Simulation summary

Formula; System; Method; Remark; Result
W (110), bare; "reaction HfCp(NMe2)3 → Hf(C5H5)(NMe2)2* + NMe2* (HfCp(NMe2)3 = (cyclopentadienyl)tris(dimethylamido)hafnium) at a full inhibitor layer of ethanol (bound by EtOH → C2H5O* + ½ H2; 6.7 per nm²), less one molecule per cell,, 1.48 nm² cell, gas at 10 Pa"; transition-state theory on r2SCAN+rVV10; "not checked against measurements; a higher saddle may lie on the way; a product has no bond to the surface, and might desorb; an unconfirmed saddle; the product can fall back, so it assumes a further step that takes 1 s; the reference layer relaxed to a lower form; with estimated vibrations"; "log10 of the net rate per site in s⁻¹ at 150 °C, ignoring competing reactions -37.3; log10 of the net rate per site in s⁻¹ at 250 °C, ignoring competing reactions -31.6; log10 of the net rate per site in s⁻¹ at 350 °C, ignoring competing reactions -28.6"
reaction RhCl(CO)2* + B* → Rh(CO)2* + BCl* on the Rh(211) surface; -; rev-vdW-DF2; this method puts whole depositions too far uphill; ΔE of reaction with adsorbates at infinite separation 0.04 eV